{"formula": "BaAlSi", "sg": "P-6m2", "case": "La substituting for Ba, 1 in 8", "xc": "revTPSS", "remark": "doubtful: it includes the strain energy of another functional's geometry", "energy of substitution [eV]": -0.46}
{"formula": "cubic Ba-Hf-Al compound BaHfAl4", "sg": "F-43m", "case": "Zr-on-Hf substitution (Zr_Hf), 1/4 substitution", "xc": "WC", "remark": "doubtful: it includes the strain energy of another functional's geometry", "energy of substitution [eV]": -0.56}
{"formula": "trigonal tantalum niobium carbide (TaNb2C3)", "sg": "P-3m1", "case": "W-on-Nb substitution (W_Nb), 1/8 substitution", "xc": "PBE", "energy of substitution [eV]": 1.60}
{"formula": "trigonal tantalum molybdenum nitride (TaMoN2)", "sg": "P3m1", "case": "O-on-N substitution (O_N) (site 2 of 4), 1/16 substitution", "xc": "PBEsol", "energy of substitution [eV]": -0.44}